Calculated properties

Si(001)-(2×1):H at an in-plane strain of −1.5%, neutral Pb atom on Si's site, lateral cell area of 2.29 nm² / HSE06-D3(BJ)//r²SCAN+rVV10 (remark: r2SCAN+rVV10 missed its lab check) / energy change on moving the atom from the ninth to the sixth layer: -0.02 eV